PBEsol ΔSCF on r2SCAN+rVV10 geometries run on H-capped Ge(111) with H bonded 1:1 to the top-layer Ge atoms (remark: a 3p hole stands in for the 3d one) finished: BE(Ge 3d5/2) relative to E_vac for interior atoms ~4 Å beneath the surface (single-line experimental calibration) = 33.82 eV
HSE06 ΔSCF on r2SCAN+rVV10 geometries run on Si0.5Ge0.5(100)-(2×1), with one H on each dimer atom, surface Ge atom (bonded to H and 2 Ge, and to Si of the adsorbate; 0.1 Å above the adsorbate-free surface's top heavy atom) beside reacted SiH2 (inserted into a surface Ge-Si bond), coverage 0.82 per nm² (remark: its lab check passed, but had no case like this; one random arrangement of the alloy; a 3p hole stands in for the 3d one; other products may be lower) finished: germanium 3d5/2 ionisation energy referred to the adsorbate-free surface's vacuum level after calibration against a single measured line = 33.94 eV, Ge 3d5/2 chemical shift referenced to the substrate's own Ge 3d5/2 line = 0.25 eV